Crystal, Space group, Method, Remark, Excess enthalpy over a mechanical mixture of Cm In3Ga3P5As and Cm In3Al3P5As [meV/atom]
In3AlGa2P5As, "P1, #1", SCAN, doubtful: it includes the strain energy of another functional's geometry, 0.936